{"formula": "initially bare Cu(111), after adsorbing 13.7 I per nm²", "case": "removal of one surface atom as Cu(g), 0.66 nm² cell", "xc": "rev-vdW-DF2//r2SCAN+rVV10", "remark": "not checked against measurements; a rebuilt layer, which a real surface needn't reach; an upper bound; r2SCAN+rVV10's magnetism here may be an artefact", "removal energy (at the easiest site found, with any ligands taken from the surface) [eV]": 3.94}
{"formula": "Si(110) with top-site H termination (one H per top Si atom) and 4.8 F per nm² substituted for H", "case": "removal of one surface atom as SiF4(g), surface unit cell of 1.25 nm²", "xc": "r2SCAN+rVV10", "remark": "not checked against measurements; an upper bound", "removal energy (at the easiest site found, with any ligands taken from the surface) [eV]": 4.28}
{"formula": "hydroxylated rutile SnO2(110), with 4.7 terminal OH and 4.7 bridging OH per nm², after adsorbing 6.2 HCl per nm²", "case": "removal of one surface atom as SnCl4(g), surface unit cell of 1.29 nm²", "xc": "RPBE//r2SCAN+rVV10", "remark": "not checked against measurements; an upper bound; sensitive to the slab's thickness", "removal energy (at the easiest site found, with any ligands taken from the surface) [eV]": 1.70}
{"formula": "F/RuAl(110) with 16.0 F atoms nm⁻² adsorbed on the originally clean surface", "case": "removal of one surface atom as Ru(g), surface unit cell of 1.00 nm²", "xc": "r2SCAN+rVV10", "remark": "not checked against measurements; a rebuilt layer, which a real surface needn't reach; an upper bound; r2SCAN+rVV10's magnetism here may be an artefact", "removal energy (at the easiest site found, with any ligands taken from the surface) [eV]": 6.74}
{"formula": "initially bare amorphous InGaZnO4, after adsorbing 7.7 HBr per nm²", "case": "removal of one surface atom as InBr3(g), 1.16 nm² cell", "xc": "rev-vdW-DF2//r2SCAN+rVV10", "remark": "not checked against measurements; a rebuilt layer, which a real surface needn't reach; an upper bound; one patch of a glass that a learned potential made", "removal energy (at the easiest site found, with any ligands taken from the surface) [eV]": 1.90}
{"formula": "F-adsorbed Al(100) (θ = 0.8 F/nm², initially adsorbate-free surface)", "case": "removal of one surface atom as AlF(g), surface unit cell of 1.27 nm²", "xc": "rev-vdW-DF2//r2SCAN+rVV10", "remark": "not checked against measurements; an upper bound", "removal energy (at the easiest site found, with any ligands taken from the surface) [eV]": 1.87}
{"formula": "initially bare wurtzite-structure ZnO(10-10) in which each of 0.7 O per nm² has been replaced by 2 F", "case": "removal of one surface atom as ZnF2(g), surface unit cell of 1.34 nm²", "xc": "RPBE//r2SCAN+rVV10", "remark": "not checked against measurements; an upper bound", "removal energy (at the easiest site found, with any ligands taken from the surface) [eV]": 2.47}
{"formula": "initially bare α-quartz SiO2(0001), closed by siloxane bridges, after adsorbing 7.0 HBr per nm²", "case": "removal of one surface atom as H2O(g), 1.44 nm² cell", "xc": "RPBE//r2SCAN+rVV10", "remark": "not checked against measurements; a rebuilt layer, which a real surface needn't reach; an upper bound", "removal energy (at the easiest site found, with any ligands taken from the surface) [eV]": 0.20}
{"formula": "O-adsorbed Pt(111) (θ = 5.0 O/nm², initially adsorbate-free surface)", "case": "removal of one surface atom as Pt(g), surface unit cell of 0.80 nm²", "xc": "rev-vdW-DF2//r2SCAN+rVV10", "remark": "not checked against measurements; an upper bound", "removal energy (at the easiest site found, with any ligands taken from the surface) [eV]": 6.32}
{"formula": "initially bare monoclinic HfO2(-111), after replacing 1.5 O per nm² by 2 F each", "case": "removal of one surface atom as HfF4(g), 1.31 nm² cell", "xc": "RPBE//r2SCAN+rVV10", "remark": "not checked against measurements; an upper bound", "removal energy (at the easiest site found, with any ligands taken from the surface) [eV]": 4.45}
{"formula": "initially bare Si0.5Ge0.5(100), with buckled dimers (p(2×2)), after adsorbing 4.9 HCl per nm²", "case": "removal of one surface atom as SiCl4(g), surface unit cell of 1.23 nm²", "xc": "HSE06//r2SCAN+rVV10", "remark": "not checked against measurements; a rebuilt layer, which a real surface needn't reach; an upper bound; one random arrangement of the alloy", "removal energy (at the easiest site found, with any ligands taken from the surface) [eV]": 2.17}
{"formula": "β-Si3N4(0001) with 6.0 NH2 and 6.0 NH per nm², after replacing 6.0 NH2 per nm² by F", "case": "removal of one surface atom as SiF4(g), 1.50 nm² cell", "xc": "r2SCAN+rVV10", "remark": "not checked against measurements; an upper bound", "removal energy (at the easiest site found, with any ligands taken from the surface) [eV]": 8.90}
{"formula": "Br-adsorbed Ru(0001) (θ = 11.9 Br/nm², initially adsorbate-free surface)", "case": "removal of one surface atom as RuBr2(g), surface unit cell of 0.76 nm²", "xc": "rev-vdW-DF2//r2SCAN+rVV10", "remark": "not checked against measurements; a rebuilt layer, which a real surface needn't reach; an upper bound", "removal energy (at the easiest site found, with any ligands taken from the surface) [eV]": 2.67}
{"formula": "clean (110) surface of InP following HBr adsorption to a coverage of 2.0 molecules/nm²", "case": "removal of one surface atom as InBr3(g), surface unit cell of 1.47 nm²", "xc": "rev-vdW-DF2//r2SCAN+rVV10", "remark": "not checked against measurements; an upper bound", "removal energy (at the easiest site found, with any ligands taken from the surface) [eV]": 3.40}
{"formula": "hydroxylated α-Al2O3(0001), with 15.3 bridging OH per nm², after replacing 10.2 OH per nm² by Cl", "case": "removal of one surface atom as AlCl3(g), 1.37 nm² cell", "xc": "HSE06//r2SCAN+rVV10", "remark": "not checked against measurements; a rebuilt layer, which a real surface needn't reach; an upper bound", "removal energy (at the easiest site found, with any ligands taken from the surface) [eV]": 0.85}
{"formula": "TiN(111), with a full layer of O in the places of the next N, after adsorbing 6.5 F per nm²", "case": "removal of one surface atom as TiF2(g), surface unit cell of 0.93 nm²", "xc": "rev-vdW-DF2//r2SCAN+rVV10", "remark": "not checked against measurements; a rebuilt layer, which a real surface needn't reach; an upper bound", "removal energy (at the easiest site found, with any ligands taken from the surface) [eV]": 5.57}
{"formula": "HF/Ge(100) at a coverage of 6.3 HF per nm², starting from the clean p(2×2) buckled-dimer surface", "case": "removal of one surface atom as GeF4(g), surface unit cell of 1.28 nm²", "xc": "rev-vdW-DF2//r2SCAN+rVV10", "remark": "not checked against measurements; a rebuilt layer, which a real surface needn't reach; an upper bound", "removal energy (at the easiest site found, with any ligands taken from the surface) [eV]": 2.66}
{"formula": "rearranged form of fluorinated β-Ga2O3(010), with terminal F and bridging F, after replacing 0.7 O per nm² by 2 F each", "case": "removal of one surface atom as GaF3(g), surface unit cell of 1.37 nm²", "xc": "HSE06//r2SCAN+rVV10", "remark": "not checked against measurements; an upper bound", "removal energy (at the easiest site found, with any ligands taken from the surface) [eV]": 2.90}
{"formula": "initially bare bixbyite In2O3(111), after replacing 1.7 O per nm² by 2 F each", "case": "removal of one surface atom as InF3(g), 1.78 nm² cell", "xc": "r2SCAN+rVV10", "remark": "not checked against measurements; an upper bound", "removal energy (at the easiest site found, with any ligands taken from the surface) [eV]": 7.54}
{"formula": "4H-SiC(0001), with one H on each top Si atom, after adsorbing 8.1 H per nm²", "case": "removal of one surface atom as CH4(g), surface unit cell of 0.98 nm²", "xc": "r2SCAN+rVV10", "remark": "not checked against measurements; a rebuilt layer, which a real surface needn't reach; an upper bound; on the hexagonally stacked one of this polytype's two terraces", "removal energy (at the easiest site found, with any ligands taken from the surface) [eV]": 3.08}
{"formula": "F-adsorbed Mo(110) (θ = 7.2 F/nm², initially adsorbate-free surface)", "case": "removal of one surface atom as Mo(g), surface unit cell of 0.84 nm²", "xc": "rev-vdW-DF2//r2SCAN+rVV10", "remark": "not checked against measurements; an upper bound", "removal energy (at the easiest site found, with any ligands taken from the surface) [eV]": 7.24}
{"formula": "hydroxylated MgO(111) with 13.1 bridging OH/nm², plus 8.7 adsorbed HF/nm²", "case": "removal of one surface atom as H2O(g), surface unit cell of 0.92 nm²", "xc": "rev-vdW-DF2//r2SCAN+rVV10", "remark": "not checked against measurements; a rebuilt layer, which a real surface needn't reach; an upper bound", "removal energy (at the easiest site found, with any ligands taken from the surface) [eV]": 0.99}